Calculated properties

Crystal; Symmetry; Method; Result
BaCuCo₂Cl₈; P-1; r2SCAN+U+rVV10; "site-projected magnetic moment of Cu -0.56 Bohr magnetons; site-projected magnetic moment of Co 2.55 Bohr magnetons"
Fe₂Al; I4₁/amd; r2SCAN meta-GGA; site-projected magnetic moment of Al -0.13 Bohr magnetons
K₂PaNpO₆; Fm-3m; r2SCAN meta-GGA; "site-projected magnetic moment of Np 1.83 Bohr magnetons; site-projected magnetic moment of O -0.03 Bohr magnetons"
ScZr₃Co₈; R3m; r2SCAN meta-GGA; site-projected magnetic moment of Sc -0.35 Bohr magnetons
KCeCoF₆; P-31c; r2SCAN+U; "site-projected magnetic moment of Ce 0.94 Bohr magnetons; site-projected magnetic moment of Co 2.65 Bohr magnetons"
Sr₂FeF₆; P2₁/c; r2SCAN+U; site-projected magnetic moment of Fe 3.41 Bohr magnetons
UHfN₂; R-3m; r2SCAN meta-GGA; "site-projected magnetic moment of U 1.63 Bohr magnetons; site-projected magnetic moment of N -0.04 Bohr magnetons"
Yb(CH₃ON)₂(HCO₂)₃; C2; r2SCAN meta-GGA; site-projected magnetic moment of Yb 0.94 Bohr magnetons
Ba₂Sr₆RhPt; Fm-3m; r2SCAN meta-GGA; "site-projected magnetic moment of Ba 0.18 Bohr magnetons; site-projected magnetic moment of Rh 0.20 Bohr magnetons; site-projected magnetic moment of Pt 0.06 Bohr magnetons"
ScNi9Zn2; P4/mmm; r2SCAN meta-GGA; site-projected magnetic moment of Sc -0.09 Bohr magnetons
PaS₂Br₂; C2/m; r2SCAN+rVV10; site-projected magnetic moment of Pa 0.88 Bohr magnetons
CaEuH2Br2; P4mm; r2SCAN meta-GGA; site-projected magnetic moment of Eu 6.70 Bohr magnetons